Computed values

monoclinic HfO2 (space group P21/c), Nb on Hf's site next to Sr on Hf's site, charge -2, spin 1/2, about C1 symmetry, nucleus: Sr with 7 O at 2.29 to 2.47 Å, part of the defect, 3.31 Å from the atom with the most spin by r2SCAN on HSE06 geometries => ⁸⁷Sr quadrupole coupling e²Qq/h 41.7 MHz, spin-up minus spin-down electron count in the atom's Voronoi cell 0.000 electrons
tetragonal TiSrO$_{3}$, Ti-site Hg, charge -1, spin 1/2, about C1 symmetry, nucleus: Sr with 11 O at 2.54 to 2.91 Å, 3.41 Å from the atom with the most spin, mean of 2 alike by HSE06 hybrid DFT (remark: this charge is never the stable one; some of the distortion may be the host's own) => ⁸⁷Sr quadrupole coupling e²Qq/h -14.3 MHz, η$_{Q}$ 0.43, spin-up minus spin-down electron count in the atom's Voronoi cell -0.002 electrons, spin-up minus spin-down s occupation in the atom's PAW sphere -0.001 electrons, d-projected spin magnetization within the atom's PAW sphere -0.001 electrons